Ca2Ga2Al5 (P4/mmm, No. 123), neutral Ga-on-Al antisite (Ga_Al) (10-fold site), supercell size: 36 atoms by PBEsol -> DOS within ~0.4 eV of EF 0.332 states/eV per atom